formula, space group, case, experiment, functional, calculated band gap [eV]
w-BN, P63mc, "(10-10) surface, 4.4 Å film", "bulk BN (hexagonal, P63/mmc): band gap = 6.4 eV (approximate)", r²SCAN, 5.03